Sc₁₀Te₁₉ (space group #86) by DFT-HSE06 → calculated Eg 0.00 eV
Co₅Ti₃ (space group #65), treated as non-magnetic by DFT-r2SCAN → calculated Eg 0.00 eV
Mg6Cd2O (space group Fm-3m) by r2SCAN+rVV10 → B0 57 GPa
Sc6Pd7Ga16 (space group Fm-3m), (210) surface by DFT-r2SCAN → surface energy σ 1.19 J/m^2
ZrTiW4 (space group F-43m) by DFT-r2SCAN → B0 224 GPa
β-Si₃N₄, germanium-on-silicon substitution by the study of a defect in HSE06 (with r2SCAN's lattice and size correction) → acceptor transition level of the defect above the valence band maximum (HSE06) 4.73 eV, HSE06 trap depth of the deepest defect level, relative to the nearest band edge 1.04 eV
AgCa₂O₂Cl₂ (space group #139) by r2SCAN+rVV10 → calculated Eg 0.00 eV
NbTe₅ (space group #63) by DFT-r2SCAN → largest atom-resolved magnetic moment 0.70 μB, saturation magnetic polarisation Js 0.00 T, absolute spin polarisation at the Fermi level 0.00 %, energetic preference for ferromagnetism over the lowest-lying alternative ordering -26 meV per magnetic atom
Hg7In32TcSe24 (space group P1), (110) surface by r2SCAN+rVV10 (remark: perhaps lowered by a distortion) → surface energy σ 0.42 J/m^2
TaInSe₂(0001) surface (space group #187) by DFT-r2SCAN → surface energy σ 0.23 J/m^2
ZnK₂O₂ (space group #72) by DFT-r2SCAN → net magnetic moment μ 0.00 μ_B/atom
GeV₂O₆ (space group #136) by DFT-HSE06 → formation energy from the elements -2.28 eV/atom
Ga₃MgLa (space group #119) by DFT-r2SCAN → calculated Eg 0.00 eV
CoGa2O4 (space group Fd-3m) by r2SCAN+U+rVV10 → net magnetic moment μ 0.00 μ_B/atom
EuCe₂BaO₆ (space group #31) by DFT-HSE06 → calculated Eg 1.45 eV
ordered MgSe₀.₂S₀.₈ (space group #139) by r2SCAN+rVV10 → formation energy from the elements -1.64 eV/atom
tetragonal TiZn₂O₄ by DFT-HSE06 → calculated direct gap Eg^dir 4.24 eV, mass density 5.32 g/cm3, energy relative to competing phases 18 meV/atom; vs lab value: TiZn2O4 (cubic inverse spinel, Fd-3m): optical gap 3.56 eV (direct Tauc plot, phase assigned within multiphase powder, diffuse reflectance Tauc plot); TiZn2O4 (spinel, Fd-3m): density 5.12 g/cm³
Mo₂TaB₂ (space group #127) by DFT-r2SCAN → B0 298 GPa
Sc₃C₄ (space group #128), bromine in an interstitial position by DFT-r2SCAN → change in the cell's net magnetic moment due to a single bromine interstitial 0.00 μB
Ti7MoN8 (space group Fm-3m), (100) surface by r2SCAN+rVV10 → surface energy σ 1.73 J/m^2
Nb₃K₂F₉(001) surface (space group #12) by DFT-r2SCAN → surface energy σ 0.11 J/m^2
SnPbTeSe (space group #160) by HSEsol → calculated Eg 0.32 eV
AlCu₈Si₂ (space group #164) by DFT-r2SCAN → shear modulus G 51 GPa, modulus of elasticity 137 GPa
CdAsO₂Cl (space group #11) by r2SCAN+rVV10 → formation energy from the elements -1.36 eV/atom